[transition-state theory on optB88-vdW//r2SCAN+rVV10 (no better than guessing on published processes)] bare Ru(0001) versus methylated amorphous SiO2 (a model of SiOCH), with 2.8 Si-CH3 and 1.4 OH per nm², initial uptake of bis(ethylcyclopentadienyl)ruthenium after the inhibitor benzaldehyde (100 Pa; a layer with a one-molecule gap in each cell wherever it stays), gas-phase precursor at a pressure of 10 Pa (remark: r2SCAN+rVV10 missed its lab check on sticking probabilities; first steps on ideal surfaces, not a film's selectivity; one patch of a glass that a learned potential made; the slab may have a lower form; this approach missed its lab check on selectivity; uptake on Ru(0001) may be too high; uptake on SiOCH is rough): log10[uptake rate on Ru(0001) / uptake rate on SiOCH] at 250 °C = 14.6, log10[uptake rate on Ru(0001) / uptake rate on SiOCH] at 350 °C = 11.7